Calculated properties

B3LYP-D4/C-PCM with 12 explicit outer waters predicts that aqueous [Zn(C2H2N3)(C2H3N3)(H2O)4]⁺ (octahedral, singlet, ligand bound by 2 ring N, protonated at ring N; ligand, in any protonation state: 1,2,4-triazole) has an average Zn–N(ring) bond length of 2.128 angstrom, an average Zn–O_w bond distance of 2.177 angstrom, a H-bond count with outer waters (solute as donor) of 8 and a number of hydrogen bonds accepted from outer-sphere water molecules of 5.
B3LYP-D4/C-PCM with 12 explicit outer waters gives the aqueous [Zn(CH₂N₅)₂(OH)(H₂O)]⁻ ion (tetrahedral, singlet, ligand bound by 2 ring N; ligand, in any protonation state: 5-aminotetrazolate) an average Zn–N(ring) bond length of 2.026 angstrom, an average Zn–OH bond length of 1.924 angstrom, an average Zn–O_w bond distance of 2.077 angstrom, a H-bond count with outer waters (solute as donor) of 5 and a number of hydrogen bonds accepted from outer-sphere water molecules of 10.